Simulation summary

InP (F-43m) with S on 3.12% of the P sites (6.1×10²⁰ cm⁻³), periodic array of neutral dopants, at the undoped r2SCAN+rVV10 lattice, no spin-orbit coupling
functional: LAK on r2SCAN geometries
remark: not checked against measurements
ratio of free-electron concentration to dopant concentration: 1

non-crystalline In–Ga–Zn oxide with [In]:[Ga]:[Zn] = 4:2:3, Ga atom (bonded to 4 O; 3.78 Å from the defect) at an O vacancy (charge +2; the missing O was bonded to 2 In and 1 Ga; nearest metals In at 2.3 Å, In at 2.3 Å, Ga at 2.4 Å, Zn at 2.6 Å and Zn at 3.4 Å)
functional: LAK on r2SCAN geometries
remark: such values missed their lab check; a learned potential made the glass
⁷¹Ga quadrupole coupling constant (C_Q): 15.8 MHz

β-Si3N4(0001) with 6.0 NH2 and 6.0 NH per nm², band of the rock of CH3 bonded to Si (the 2nd highest in wavenumber of 3 such; one mode per cell) at the reacting site after the step N-H* + SiMe3Cl → N-SiMe2Cl* + CH4, 1.5 nm² cell
functional: PBEsol
remark: not checked against measurements; the product may have lower forms
IR band intensity per simulation cell (electric field along the surface normal): 9.6 km/mol

gaseous GeMe2Et, name: ethyldimethylgermanium
functional: ωB97M-V//ωB97X-D3(BJ)
energy change of the cation on relaxation from the neutral geometry: -1.00 eV
energy of the relaxed anion relative to the anion at the neutral geometry: -0.65 eV